crystal  symmetry  case  functional  remark  result
AlTiOs2  P4/mmm, No. 123  (221) facet  DFT (r2SCAN)  -  surface energy 3.07 J/m2
NiAs-type SnIr  -  -  DFT (r2SCAN)  -  density 13.30 g/cm³; energy above competing phases -20 meV/atom; cohesive energy 5.45 eV/atom; states at Fermi level 0.37 per eV per atom
Cu2SiTe3  Cc, No. 9  (110) facet  DFT (r2SCAN)  -  surface energy 0.35 J/m2
Hg3V2O6  P21/c  -  DFT (r2SCAN)  -  shear modulus 13 GPa; Young's modulus 34 GPa
Tc2ZnO8  P-3, No. 147  -  hybrid DFT (HSE06)  -  calculated band gap 4.38 eV
ZnPrRbS3  Pnma, No. 62  -  hybrid DFT (HSE06)  4f levels left out  calculated least direct gap 3.12 eV
GaZn2CuTe4  I-4, No. 82  (100) facet  DFT (r2SCAN)  -  surface energy 0.60 J/m2
NdAsSe  P2_1/m, No. 11  -  r²SCAN+rVV10  -  bulk modulus 71 GPa